Computed values

surface reaction MoBr2* + H* → MoBr* + HBr* on an Mo/Si-terminated tetragonal MoSi2(110) slab
functional: r2SCAN+rVV10//rev-vdW-DF2
remark: the same calculation in rev-vdW-DF2 missed its lab check; no saddle, and the path may rise further
top of the proposed energy profile, referenced to the individually adsorbed reactants: 2.05 eV

Ta(NH2)I4* + H* → Ta(NH2)I3* + HI* on the N-terminated ε-TaN(10-11) surface
functional: RPBE//rev-vdW-DF2
remark: the barrier may be far too high, as the path may not begin at the reactant's lowest pose; no saddle, and the path may rise further
top of the proposed energy profile, referenced to the individually adsorbed reactants: 2.13 eV

reaction H2* + F* → HF* + H* on Al-terminated D023-ZrAl3(110)
functional: rev-vdW-DF2
remark: this method missed its lab check; no saddle was found on the path
top of the proposed energy profile, referenced to the individually adsorbed reactants: 1.52 eV

reaction Ti(CH3CH(CH3)O)2* + H* → Ti(CH3CH(CH3)O)* + CH3CH(CH3)OH* on Si/Ti-terminated C54-TiSi2(131) (axes a < b < c)
functional: r2SCAN+rVV10//rev-vdW-DF2
remark: the same calculation in rev-vdW-DF2 missed its lab check; no saddle was found on the path
top of the proposed energy profile, referenced to the individually adsorbed reactants: 2.16 eV